HgMnTe2 in Cm was studied in PET-OMat-S+D3(BJ) (machine-learned potential), where its volume equals 32.4 Å³/atom.
Ru2NiSi6 in Immm was studied in SevenNet-l3i5 (machine-learned potential), where its shear modulus (Hill average) equals 37.40 GPa and its Young's modulus (Hill average) equals 104.6 GPa.
Sn2P in I4_1/amd was studied in PET-MAD-S 1.6 (machine-learned potential), where its volume equals 23.5 Å³/atom.
Within DFT (PBEsol), Hf4ZnSn in C2/m is found to have a density of states within about 0.2 eV of the Fermi level of 0.461 states/eV per atom.